First-principles data

We ran r²SCAN+rVV10 on monoclinic NbBrCl₃ (#12) and found that its calculated direct band gap is 1.24 eV. When cubic Ba₂GaTaO₆ (#225) is calculated with r2SCAN meta-GGA, the energy spacing of the two uppermost valence bands is 0.00 eV.